First-principles data

Task: estimate the RPBE result for F in place of Cu at a Σ5 symmetric tilt grain boundary in FCC Cu (boundary plane (310), tilt axis [001]) (one F atom per 0.20 nm² of boundary, pulled along its normal at 0 K with the lateral lattice held, 40-site bicrystal 3.6 Å across at its narrowest with boundaries 12 Å apart, strain counted from the clean bicrystal's length, tension positive).
Answer: normal stress σ at a strain of 0% 0.5 GPa, normal stress σ at a strain of 3% 4.2 GPa and normal stress σ at a strain of 6% 7.1 GPa

Task: estimate the DFT-PBEsol result for Cd replacing Al at the Σ7 (321)[-111] symmetrical tilt grain boundary in face-centred cubic Al (one Cd atom per 0.30 nm² of boundary, pulled along its normal at 0 K with the lateral lattice held, 52-site bicrystal 4.9 Å across at its narrowest with boundaries 14 Å apart, strain counted from the clean bicrystal's length, tension positive).
Answer: normal stress σ at a strain of 15.75% 6.4 GPa, normal stress σ at a strain of 18% 6.1 GPa and normal stress σ at a strain of 21% 6.9 GPa

Q: What does DFT-r2SCAN give for the Σ3 (112)[1-10] symmetric tilt grain boundary in CsCl-type NiAl (pulled along its normal at 0 K with the lateral lattice held, 44-site bicrystal 4.0 Å across at its narrowest with boundaries 13 Å apart, 450 eV cutoff, strain counted from the clean bicrystal's length, tension positive)?
A: The normal stress σ at a strain of 15.75% is 25.3 GPa and the normal stress σ at a strain of 16.5% is 24.4 GPa.

Task: estimate the DFT-PBEsol result for an fcc Ag bicrystal with Σ9 (221)[1-10] symmetric tilt grain boundaries (pulled along its normal at 0 K with the lateral lattice held, 80-site bicrystal 5.8 Å across at its narrowest with boundaries 14 Å apart, 450 eV cutoff, strain counted from the clean bicrystal's length, tension positive).
Answer: normal stress σ at a strain of 0% 0.1 GPa, normal stress σ at a strain of 3% 4.1 GPa, normal stress σ at a strain of 6% 6.7 GPa and normal stress σ at a strain of 9% 8.7 GPa

Q: What does DFT-PBEsol give for the Σ9 (221)[1-10] symmetric tilt grain boundary in fcc Au (pulled along its normal at 0 K with the lateral lattice held, 76-site bicrystal 5.8 Å across at its narrowest with boundaries 13 Å apart, 450 eV cutoff, strain counted from the clean bicrystal's length, tension positive)?
A: The normal stress σ at a strain of 0% is 0.4 GPa, the normal stress σ at a strain of 3% is 5.2 GPa, the normal stress σ at a strain of 6% is 8.5 GPa, the normal stress σ at a strain of 9% is 10.5 GPa, the normal stress σ at a strain of 12% is 11.9 GPa and the normal stress σ at a strain of 15% is 13.2 GPa.

Task: estimate the DFT-r2SCAN result for a perfect crystal of hcp Ru (pulled normal to (11-21) at 0 K with the lateral lattice held and no shear, in its smallest cell, which allows no slip, tension positive).
Answer: normal stress σ at a strain of 18% 47.5 GPa, normal stress σ at a strain of 21% 47.7 GPa, normal stress σ at a strain of 21.75% 47.5 GPa, normal stress σ at a strain of 22.5% 47.2 GPa, normal stress σ at a strain of 24% 46.5 GPa and normal stress σ at a strain of 27% 44.5 GPa

Task: estimate the RPBE result for interstitial O at the Σ5 (310)[001] symmetric tilt grain boundary in bcc Mo (one O atom per 0.31 nm² of boundary, pulled along its normal at 0 K with the lateral lattice held, 52-site bicrystal 5.2 Å across at its narrowest with boundaries 13 Å apart, strain counted from the clean bicrystal's length, tension positive).
Answer: normal stress σ at a strain of 0% -3.4 GPa, normal stress σ at a strain of 3% 7.5 GPa, normal stress σ at a strain of 6% 13.8 GPa, normal stress σ at a strain of 9% 16.9 GPa, normal stress σ at a strain of 12% 20.9 GPa and normal stress σ at a strain of 13.5% 22.2 GPa